Simulation summary

Crystal & Space group & Case & Functional & Result & observed \\
\hline
orthorhombic KNaCl2 & Imma & - & HSE06 & calculated band gap 6.35 eV & - \\
BiTi2NCl2 & P-3m1 & - & optB86b-vdW & volume 19.1 Å³ per atom & - \\
orthorhombic RbNaTiO3 & Cmcm & - & HSE06 & calculated least direct gap 5.41 eV & - \\
orthorhombic Li2BaPb & Pmmn & - & r²SCAN with spin-orbit coupling & inversion energy by r2SCAN (negative if inverted) 0.41 eV & - \\
monoclinic NbSeBr & C2/m & - & r²SCAN+D4 & volume 24.8 Å³ per atom & - \\
ZrO2 & Pnma & - & r2SCAN & electronic permittivity by r2SCAN 4.75 & ZrO2 (phase not stated): electronic permittivity = 4.8 (refractive index squared) \\
tetragonal HgZnCl4 & I-4 & - & r²SCAN+rVV10 & magnetic moment 0.00 μB per atom & - \\
orthorhombic Ba4Ti3Si3O16 & Cmc2_1 & - & HSE06 & calculated band gap 5.72 eV & - \\
orthorhombic Tl3In2F7 & Amm2 & - & r2SCAN & volume 18.6 Å³ per atom & - \\
tetragonal RbAgO & I4/mmm & - & r²SCAN+rVV10 & magnetic moment 0.00 μB per atom & - \\
orthorhombic KNaTe & Pnma & - & r2SCAN & least direct gap in r2SCAN, from whose bands the model starts 2.96 eV & - \\
monoclinic Hg3SnF6 & C2/m & - & r2SCAN & density 7.78 g/cm³; energy above competing phases -22 meV/atom; cohesive energy 2.93 eV/atom & - \\
monoclinic Ag2Te3 & C2 & - & r2SCAN & electronic permittivity by r2SCAN 19.48 & - \\
monoclinic Zn2(NO3)Cl3 & C2 & - & r²SCAN, of the electrons alone, at long wavelengths & birefringence 0.084; refractive index 1.641 & - \\
rhombohedral Al2CrO6 & R3m & - & r2SCAN & density 3.24 g/cm³; cohesive energy 5.58 eV/atom & - \\
monoclinic Cs3GaWO6 & C2 & ISPIN = 1 & r2SCAN & density 4.66 g/cm³; cohesive energy 4.88 eV/atom & - \\